Computed values

Cu4Zn2SiGeSe6Te2 [Pm] by DFT-r2SCAN → formation energy -0.39 eV/atom
InSiS3 [P-31m], sheet, 3 layers by HSE06+D3 → cleaving energy 0.21 J/m2
Ti₆CSb [No. 148] by DFT-PBEsol → average DOS within approximately ±0.4 eV of the Fermi level 0.863 states/eV per atom
Ti₂Ru₃Ni₂Al₃ intermetallic [No. 99] by DFT-r2SCAN → average DOS within approximately ±0.4 eV of the Fermi level 0.359 states/eV per atom
Ni₂InSn₂ intermetallic, (100)-cut slab, approximately 9 Å in thickness, {100}-oriented with respect to the parent tetragonal axes by DFT-HSE06 → average DOS within approximately ±0.2 eV of the Fermi level 0.314 states/eV per atom
Ti₄CoSn intermetallic [No. 124], Al replacing Sn (AlSn), 1 out of 4 by r²SCAN+SOC → average DOS within approximately ±0.4 eV of the Fermi level 1.224 states/eV per atom
BaMgAg intermetallic [No. 62], In replacing Mg (InMg), 1 out of 8 by r²SCAN+SOC → average DOS within approximately ±0.4 eV of the Fermi level 0.637 states/eV per atom
CsKOs2F12 [R-3m] by DFT-HSE06 → magnetic moment per atom 0.38 μB per atom
SiN2 [Pa-3], (001) surface, 6.7 Å film by DFT-HSE06 → surface energy γ 2.50 J/m2
YScAuAg intermetallic [No. 216] by DFT-HSE06 (remark: doubtful: it includes the strain energy of another functional's geometry) → formation energy -0.59 eV/atom
MgZn₅Se₄Te₂ [No. 157], (101̄0) slab, 6.2 Å thick by HISS → conduction band minimum below the vacuum level 3.13 eV
monoclinic ZrO₂, Ru replacing Zr (RuZr), 1 out of 8 by r²SCAN+D3(BJ) → substitution energy E_sub 9.12 eV
TaPt₂S₂Se₄ [No. 8], isolated sheet, 2-layer stack by rVV10 → cleaving energy 0.54 J/m2
In₃Au₂Sb₂P₃ [No. 8] by TM (remark: doubtful: it includes the strain energy of another functional's geometry) → formation energy 0.09 eV/atom
ZrSiO₄ [No. 141] by HSE12s → calculated max. energy gap near EF 6.922 eV, calculated energy gap between occupied and unoccupied states 6.922 eV; vs measured: band gap = 6.5 eV (body-centred tetragonal, approximate experimental value)
IrIn₃ intermetallic [No. 63] by DFT-PBEsol → formation energy -0.16 eV/atom
SrAg6F8 [R-3], O substituting for F (7-fold site), 1 in 24 by SevenNet-l3i5 (machine-learned potential) → substitution energy E_sub 2.16 eV
Zr5NiSb3 [P63/mcm] by DFT-r2SCAN → average DOS within approximately ±0.4 eV of the Fermi level 0.624 states/eV per atom
TiPd₂ intermetallic [No. 139], W replacing Pd (WPd), 1 out of 18 by HSE12 → average DOS within approximately ±0.4 eV of the Fermi level 0.415 states/eV per atom
ordered ScSe₀.₅S₀.₅ [No. 194] by DFT (LDA) (remark: doubtful: it includes the strain energy of another functional's geometry) → formation energy -1.99 eV/atom
Ti2TaB6 [P-31m], neutral H interstitial, 27-atom cell by DFT-PBEsol → average DOS within approximately ±0.4 eV of the Fermi level 0.225 states/eV per atom
yttrium nickel selenide (Y₂Ni₂Se) [No. 166], (101̄1) slab, 13.4 Å thick by r²SCAN+rVV10 (remark: doubtful: it includes the strain energy of another functional's geometry) → surface energy γ 1.67 J/m2
indium gallium arsenide (InGa₂As₃) [No. 157], Se replacing As (SeAs) (next to 4 Ga), 1 out of 18 by DFT-r2SCAN → calculated max. energy gap near EF 0.225 eV, calculated energy gap between occupied and unoccupied states 0.000 eV
TaMn2Ga [Fm-3m], neutral Mn vacancy, 32-atom cell by PBEsol+DMFT → maximum dynamically screened moment of a d shell in the paramagnetic state 1.579 μ_B, largest instantaneous d-shell moment m_inst 2.388 μ_B
Nb₂Al₃ intermetallic [No. 12], (100) slab, 10.4 Å thick by v2-sregTM → average DOS within approximately ±0.2 eV of the Fermi level 0.512 states/eV per atom
V₂Sn intermetallic [No. 139], (110) slab, 9.1 Å thick by DFT-r2SCAN → electron work function 4.51 eV
ruthenium iron telluride (RuFeTe₄) [No. 10], Bi replacing Te (BiTe) (3-fold site), 1 out of 16 by MACE-MPA-0 (machine-learned potential) → substitution energy E_sub 0.60 eV
calcium molybdenum oxide (CaMoO₄) [No. 141], (110) slab, 10.4 Å thick by r²SCAN+rVV10 → E_vac − E_VBM 7.97 eV
hafnium vanadium selenide (Hf₃V₂Se₁₀) [No. 2] by rVV10 → lattice parameter a 3.663 Å, cell parameter along the b axis 8.844 Å, lattice constant c 11.48 Å
LaY₄ intermetallic [No. 166], (0001) slab, 14.4 Å thick by DFT-PBEsol → surface energy γ 1.04 J/m2
RhHg₂ intermetallic [No. 123], neutral Hg-site vacancy (VHg), 24-atom supercell by r²SCAN+SOC → average DOS within approximately ±0.4 eV of the Fermi level 0.473 states/eV per atom
Ca₂GeS₄ [No. 70], (001) slab, 11.3 Å thick by r²SCAN+D3(BJ) → E_vac − E_VBM 6.35 eV